DFT results

GaAs (F-43m), Sb substituting for As at the (111) coherent twin boundary, a rotation twin, charge 0 by r²SCAN (VASP) (remark: not checked against measurements; no larger than its uncertainty) => change in the fault energy per 1% of sites (of the As sites, estimated for a dilute random solution) 0.0 mJ/m²
Ru (Fm-3m), substitutional Mg on the Ru site at the (111) intrinsic stacking fault by r²SCAN (VASP) (remark: this method missed its lab check; the reference site may not be converged) => change in fault energy per 1% of sites, estimated for a dilute random solid solution 12.7 mJ/m²
Rh (Fm-3m), Zn on Rh's site at the coherent twin boundary on (111) by r²SCAN (remark: this method missed its lab check) => change in fault energy per 1% of sites, estimated for a dilute random solid solution -4.4 mJ/m²
Pt (Fm-3m), Ge on Pt's site at the intrinsic stacking fault on (111) by r²SCAN (remark: this method missed its lab check; a lower structure may be missing; may be too low, as whole planes slid) => change in fault energy per 1% of sites, estimated for a dilute random solid solution -41.6 mJ/m²
Au (Fm-3m), Ta substituting for Au at the (111) coherent twin boundary by r²SCAN (remark: this method missed its lab check) => change in fault energy per 1% of sites, estimated for a dilute random solid solution 2.4 mJ/m²
Al (Fm-3m), Os substituting for Al at the (111) coherent twin boundary by r²SCAN (VASP) (remark: this method missed its lab check; the reference site may not be converged) => change in fault energy per 1% of sites, estimated for a dilute random solid solution 9.7 mJ/m²
Ir (Fm-3m), As on Ir's site at the coherent twin boundary on (111) by r²SCAN (remark: this method missed its lab check) => change in fault energy per 1% of sites, estimated for a dilute random solid solution -7.7 mJ/m²
Ag (Fm-3m), substitutional Sc on the Ag site at the (111) intrinsic stacking fault by r²SCAN (VASP) (remark: this method missed its lab check) => change in fault energy per 1% of sites, estimated for a dilute random solid solution 0.8 mJ/m²
Hf (P63/mmc), Zn on Hf's site at the I2 stacking fault on (0001) by r²SCAN (remark: this method missed its lab check) => change in fault energy per 1% of sites, estimated for a dilute random solid solution -14.5 mJ/m²
Cu (Fm-3m), Mg on Cu's site at the intrinsic stacking fault on (111) by r²SCAN (remark: this method missed its lab check) => change in fault energy per 1% of sites, estimated for a dilute random solid solution -2.7 mJ/m²
GaP (F-43m), As on P's site at the coherent twin boundary on (111), a rotation twin, charge 0 by r²SCAN (VASP) (remark: not checked against measurements; no larger than its uncertainty) => change in the fault energy per 1% of sites (of the P sites, estimated for a dilute random solution) 0.0 mJ/m²
Zr (P63/mmc), Sb replacing Zr at the I_2 fault, (0001) plane, by r²SCAN (remark: this method missed its lab check) => change in fault energy per 1% of sites, estimated for a dilute random solid solution -25.3 mJ/m²
Ti (P63/mmc), Li on Ti's site at the I2 stacking fault on (0001) by r²SCAN (remark: this method missed its lab check; this method probably overstates the magnetism) => change in fault energy per 1% of sites, estimated for a dilute random solid solution -10.9 mJ/m²
Re (P63/mmc), Pd replacing Re at the I_2 fault, (0001) plane, by r²SCAN (remark: this method missed its lab check) => change in fault energy per 1% of sites, estimated for a dilute random solid solution 14.0 mJ/m²